Calculated properties

Q: What does DFT-r2SCAN give for V2MoCr2 (R-3m)?
A: The states at the Fermi level per eV per atom of its element (V 3d) is 0.61, the states at the Fermi level per eV per atom of its element (Mo 4d) is 0.27 and the states at the Fermi level per eV per atom of its element (Cr 3d) is 0.41.

Task: estimate the DFT-HSE06 result for WMoTe3Se (P3m1).
Answer: calculated least direct gap 0.36 eV, calculated band gap with spin-orbit coupling 0.08 eV and calculated least direct gap with spin-orbit coupling 0.08 eV

Task: estimate the r²SCAN+rVV10 result for MnN2F2 (C2/m).
Answer: energy above hull 70 meV/atom, cohesive energy 4.66 eV/atom and density 2.77 g/cm³

Task: estimate the r²SCAN+rVV10 result for C24H24CoN6O4 (P-1).
Answer: magnetisation 0.068 T

Q: What does DFT-r2SCAN give for AgZn8Ga6 (R-3)?
A: The volume is 16.9 Å³ per atom.

Task: estimate the r²SCAN+rVV10 result for Y7Te2 (Pnma).
Answer: states at the Fermi level per eV per atom of its element (Y 4d) 0.62, states at the Fermi level per eV per atom of its element (Te 5s) 0.007 and states at the Fermi level per eV per atom of its element (Te 5p) 0.054

Q: What does DFT-r2SCAN give for Ta3Fe2Ru (P4/mmm)?
A: The reflectance (450 nm) is 52 %, the reflectance (550 nm) is 54 %, the reflectance (633 nm) is 55 % and the reflectance (650 nm) is 55 %.

Q: What does DFT-r2SCAN give for V2Ni6Rh (C2/m)?
A: The volume is 11.2 Å³ per atom.